First-principles data

ZrGeO4 (I-4m2, no. 119)
functional: PBE
E_form: -2.36 eV atom⁻¹